Computed values

With r2SCAN+rVV10, we obtain for tetragonal (P42/nmc) ZrO2 doped with Sn on 6.25% of the cation sites, plus uncompensated vacancies on 1.56% of the O sites (relaxed lattice parameters and positions (zero stress), one Zr30Sn2O63 SQS, no configurational averaging) (remark: not checked against measurements) a Hill bulk modulus of 183 GPa and a Hill shear modulus of 65 GPa. Calculations on an O atom (bonded to Ru, and to Zr of the surface; one of 2 alike) of intact adsorbed RuO4 on hydroxylated monoclinic ZrO2(-111), with 4.5 bridging OH per nm² (coverage 0.75 per nm²) with r2SCAN on r2SCAN+rVV10 geometries (remark: a bond of the surface opens; less sure, as electrons probably drifted into a level that the hole pulls down) yield a Bader charge of O (with the core hole, counting its charge) of -0.59 e and an adsorbate's gain of Bader electrons with the core hole (which overstates the charge transfer) of 0.49.